Computed values

Within MVS, trigonal Hf1 Si1 Ti1 (space group P31m) is found to have a D(E) averaged from about 0.4 eV below to about 0.4 eV above E_F of 0.507 states/eV per atom. Within r2SCAN, a (110)-oriented tetragonal Ir2 Ru1 W3 surface (space group P4/mmm) (film 7.8 angstroms in thickness) is found to have a workfunction of 4.81 eV. An atomically thin sheet of monoclinic Bi1 In2 Sb1 Te6 (space group Pm) (2-layer) was studied in LDA, where its D(E) averaged from about 0.2 eV below to about 0.2 eV above E_F equals 0.080 states/eV per atom. Within PET-OMat-S (machine-learned potential), tetragonal Hf1 Ir2 Sb2 Zr1 (space group P4̄2m) is found to have a compression modulus of 143 GPa. Within PBEsol, a (110)-oriented monoclinic C1 Nb6 P2 surface (space group C2/m) (film 6.3 angstroms in thickness) is found to have a workfunction of 3.72 eV. Within PBEsol, a neutral Ni vacancy in Y2CoNiB2N2 (space group P-4m2) (32-atom cell, from the pure elements) is found to have a formation energy of 2.95 eV. orthorhombic Al3 Nb2 Ta1 W6 (space group Immm) was studied in r2SCAN, where its formation enthalpy equals 0.13 eV/atom. Within PBEsol, the (11-20) surface of WC-type ZrSe (space group P-6m2) (5.3 Å film) is found to have a D(E) averaged from about 0.2 eV below to about 0.2 eV above E_F of 0.939 states/eV per atom. Within rVV10, a neutral S vacancy (next to 1 Nb and 2 Sn) in NbMoSn2S8 (space group Pmm2) (24-atom cell) is found to have a D(E) averaged from about 0.4 eV below to about 0.4 eV above E_F of 0.273 states/eV per atom. a (100)-oriented monoclinic Ga1 Ni4 Ta1 surface (space group C2/m) (film 6.4 angstroms in thickness) was studied in r2SCAN, where its theoretical bandgap equals 0.00 eV. Within HSE06, substitutional O on the S site in rhombohedral In1 S1 Ti2 (space group R3m) (1 out of 7) is found to have a D(E) averaged from about 0.4 eV below to about 0.4 eV above E_F of 0.489 states/eV per atom. A neutral vacancy on the O sublattice in cubic Cu6 O8 Sc1 (space group Fm3̄m) (30-atom supercell, referenced to the pure elements) was studied in LDA (remark: doubtful: it includes the strain energy of another functional's geometry), where its formation energy equals 2.60 eV. a (110)-oriented tetragonal Al3 Fe2 Ir1 surface (space group P4/mmm) (film 4.1 angstroms in thickness) was studied in PBEsol (remark: doubtful), where its D(E) averaged from about 0.2 eV below to about 0.2 eV above E_F equals 0.648 states/eV per atom. Within DSH, a neutral Br vacancy in CsO4Br (space group I41/amd) (24-atom cell) (remark: doubtful: the run may have ended in a false, metastable or unconverged electronic or spin state) is found to have a cell spin magnetic moment of 3 μB and a maximum site-projected spin moment of 0.563 μB. Substitutional Sn on the Tl site in rhombohedral Ag1 Cl6 Li2 Tl1 (space group R3) (1 out of 4) was studied in PBEsol, where its theoretical width of the largest electronic gap close to E_F equals 2.508 eV and its theoretical HOMO-LUMO energy gap ΔE_HL equals 0.000 eV. a (101)-oriented tetragonal Al3 Ni2 Pd1 surface (space group P4/mmm) (film 11.1 angstroms in thickness) was studied in PBEsol, where its theoretical bandgap equals 0.00 eV. A neutral vacancy on the Se sublattice (site 3 of 3) in monoclinic ordered PtSe₁.₅Te₀.₅ (space group P2/m) (24-atom supercell, referenced to the pure elements) was studied in rVV10, where its formation energy equals 1.80 eV. Substitutional Sn on the Si site (site 5 of 8) in monoclinic C1 Ge1 Si8 (space group Cm) (Sn doping level: 3.12%) was studied in HSE06 (remark: doubtful: the cell isn't fully relaxed), where its theoretical width of the largest electronic gap close to E_F equals 0.322 eV and its theoretical HOMO-LUMO energy gap ΔE_HL equals 0.322 eV. Within r2SCAN, a neutral vacancy on the K sublattice in rhombohedral In1 K1 O2 (space group R3̄m) (simulation box of 28 atoms) is found to have a cell spin magnetic moment of 1 μB and a maximum site-projected spin moment of 0.104 μB. Within MGGAC, a (100)-oriented tetragonal Ca1 Ge1 Pt1 Si2 surface (space group I4mm) (film 6.4 angstroms in thickness) (remark: doubtful) is found to have a D(E) averaged from about 0.2 eV below to about 0.2 eV above E_F of 0.384 states/eV per atom. rhombohedral Na2 O12 Sc2 Sn1 Ti3 (space group R3) was studied in PBEsol, where its electron effective mass equals 2.13 m0. Within PBEsol, the (100) surface of MgPbS2 (space group C2/m) (22.5 Å film) is found to have an ionisation energy of 4.39 eV. Within vdW-DF-cx, orthorhombic Mo1 O4 Sr1 (space group Cmcm) (remark: doubtful: it includes the strain energy of another functional's geometry) is found to have a formation enthalpy of -2.64 eV/atom. When Mo1 O4 Sr1 (I41/a) is measured, the formation enthalpy is -370 kcal/mol (298 K). Within rev-vdW-DF2, hexagonal Ni2 Sr1 Zn3 (space group P6/mmm) is found to have a D(E) averaged from about 0.4 eV below to about 0.4 eV above E_F of 0.513 states/eV per atom. tetragonal Hf2 Nb1 Pd9 (space group P4/mmm) was studied in AM05, where its D(E) averaged from about 0.4 eV below to about 0.4 eV above E_F equals 0.766 states/eV per atom. Within HSE06, a (010)-oriented monoclinic Cu1 In1 S1 Te1 surface (space group Cc) (film 8.2 angstroms in thickness) is found to have an average nearest-neighbor distance ⟨d_NN⟩ of 2.408 angstrom, an extent of the slab's atomic coordinates along the surface normal of 6.701 angstrom and a shortest interatomic distance d_min of 2.240 angstrom. Within r2SCAN, orthorhombic As1 O1 Y1 (space group Imm2) is found to have a cell parameter a of 3.931 angstrom, a cell parameter along the b axis of 14.20 angstrom, a lattice constant c of 3.960 angstrom, a ρ of 5.404 g/cm3, an average nearest-neighbor distance ⟨d_NN⟩ of 2.358 angstrom and a shortest interatomic distance d_min of 2.247 angstrom. Within PBEsol, tetragonal O4 Sr5 (space group I4/m) (remark: without LO-TO splitting) is found to have a highest phonon wavenumber at q = 0 (without LO–TO splitting) of 333 cm-1. Within rMS-RPBEl, orthorhombic O3 S5 Sc4 Sr2 (space group Amm2) (remark: doubtful: it includes the strain energy of another functional's geometry) is found to have a ΔE_mix vs. Cmcm SrSc₂O₄ and Cmcm SrSc₂S₄ of 121.9 meV/atom. Substitutional Bi on the Co site in trigonal Co1 Ge1 Ti1 (space group P31m) (1 out of 9) was studied in PBEsol, where its substitutional energy equals 3.35 eV. Within HSE06, a (100)-oriented tetragonal Ag8 Ge1 surface (space group I4/mmm) (film 12.9 angstroms in thickness) is found to have a workfunction of 4.04 eV. A (001) slab of Hf1 In2 (thickness ≈ 13 Å, Ga substituted for the outermost In) was studied in r2SCAN, where its workfunction equals 3.90 eV.